Calculated properties

LDA predicts that MnIrO4 (C2/m) has a near-Fermi-level density of states (DOS, window half-width ≈ 0.2 eV) of 0.541 states/eV per atom, a spin polarization near EF of 33.18 % and a maximum spin magnetic moment on a single atom of 2.739 Bohr magnetons.
LAK predicts that HfMoN2 (P-6m2) (at 4 GPa) has a near-Fermi-level density of states (DOS, window half-width ≈ 0.2 eV) of 0.347 states/eV per atom.
vdW-DF gives Cd2AuZn3 (R-3m) a near-Fermi-level density of states (DOS, window half-width ≈ 0.2 eV) of 0.251 states/eV per atom.
v2-sregTM predicts that Sr4Ag3Ga (Pmm2) (on the lattice of Sr4Zn3Ga) has a near-Fermi-level density of states (DOS, window half-width ≈ 0.2 eV) of 0.768 states/eV per atom.